DFT results

We ran TASK on CsLiMoO4 (P63) (remark: doubtful) and found that its CBM effective mass is 6.81 m_0.
We ran PBEsol on the Pd_Hf defect (15-fold site) in trigonal Hf5Si3 (P-31m) (1 in 30) and found that its density of states within about 0.4 eV of the Fermi energy is 0.505 states/eV per atom.
When Rb2TeCl4I2 (I4/m) is calculated with PET-MAD-S 1.6 (machine-learned potential), the shear modulus (VRH average) is 4.28 GPa, the VRH-averaged elastic modulus E is 11.16 GPa, the elastic tensor component C11 is 16.76 GPa, the elastic tensor component C12 is 3.25 GPa, the elastic tensor component C13 is 7.56 GPa and the elastic tensor component C33 is 15.06 GPa.
When a (100) film of Sc3SiSe (about 15 Å thick (on the ordered crystal's own axes)) is calculated with PBEsol, the unit cell dimension a is 3.739 Å, the b lattice parameter is 7.592 Å, the average nearest-neighbor distance ⟨dNN⟩ is 2.642 Å and the separation of the outermost nuclei along the surface normal is 13.10 Å.